{"formula": "MnVO3-I", "xc": "r²SCAN+U", "elastic constant (C45) [GPa]": 1.1, "elastic constant (C46) [GPa]": 7.2, "elastic constant (C56) [GPa]": 9.5}
{"formula": "Y2Mn2Ge2C", "sg": "C2/m", "xc": "r2SCAN", "elastic constant (C46) [GPa]": 3.7}
{"formula": "VRuB2", "sg": "Pmc21", "xc": "r2SCAN", "elastic constant (C11) [GPa]": 501, "elastic constant (C12) [GPa]": 165, "elastic constant (C13) [GPa]": 195, "elastic constant (C22) [GPa]": 408, "elastic constant (C23) [GPa]": 234, "elastic constant (C33) [GPa]": 424}
{"formula": "BaVO3", "sg": "Cm", "xc": "r²SCAN+U", "elastic constant (C44) [GPa]": 42.2, "elastic constant (C55) [GPa]": 35.3, "elastic constant (C66) [GPa]": 65.3, "elastic constant (C15) [GPa]": -5.8, "elastic constant (C25) [GPa]": 1.0, "elastic constant (C35) [GPa]": 4.0}
{"formula": "C24H22Br6N4O2Pt", "sg": "P-1", "xc": "r²SCAN+rVV10", "elastic constant (C44) [GPa]": 9.7, "elastic constant (C55) [GPa]": 10.4, "elastic constant (C66) [GPa]": 6.0, "elastic constant (C14) [GPa]": -2.5, "elastic constant (C15) [GPa]": 0.5, "elastic constant (C16) [GPa]": 0.8}
{"formula": "epsilon-VO(PO4)", "sg": "Cc", "xc": "r2SCAN", "elastic constant (C44) [GPa]": 24.8, "elastic constant (C55) [GPa]": 62.9, "elastic constant (C66) [GPa]": 68.9, "elastic constant (C15) [GPa]": -57.6, "elastic constant (C25) [GPa]": -4.0, "elastic constant (C35) [GPa]": -37.9}
{"formula": "C18H18CoN4O6", "sg": "P-1", "xc": "r²SCAN+rVV10", "elastic constant (C45) [GPa]": -1.5, "elastic constant (C46) [GPa]": -2.7, "elastic constant (C56) [GPa]": 1.4}
{"formula": "ordered Mg0.2Cd0.8O", "sg": "I4/m", "xc": "r2SCAN", "elastic constant (C16) [GPa]": -4.1}